Simulation summary

CuInF6 (space group P42nm) by DFT-HSE06 => largest atomic moment 1.31 μB, magnetisation 0.00 T
Ca2Rh2CuSi3 (space group Amm2) by DFT-r2SCAN => net moment 0.0 μB/atom
Dy2O2IBr (space group #51) by DFT-PBE => energy of formation -2.2 eV/atom
LiCa2In (space group Fm-3m) by DFT-r2SCAN => energy of formation -0.4 eV/atom
LiNiVO4 (space group #74) by PBE+U => calculated band gap 2.9 eV
cubic FeF3 (space group #221) by DFT-HSE06 => largest atomic moment 4.11 μB, magnetisation 0.00 T, lead of parallel spins over the best other order -157 meV per magnetic atom; vs experiment: FeF3 (R-3c): saturation magnetisation 0.004 T (300 K, weak ferromagnetic moment); FeF3 (pyrochlore, Fd-3m): ordered moment 3.32 μB (for Fe, neutron diffraction)
Th2NbO5 (space group #87) by DFT-r2SCAN => energy of formation -3.6 eV/atom
(PF3)(NH3) (space group #8) by r2SCAN+D4 => density 1.73 g/cm³